formula	symmetry	case	theory	net moment [μB/atom]
Li$_{2}$Cr$_{3}$TeO$_{8}$	R$\bar{3}$m, rhombohedral	+2.25% (10$\bar{1}$0) biaxial strain, out-of-plane dimension fixed	GGA-PBEsol	0.6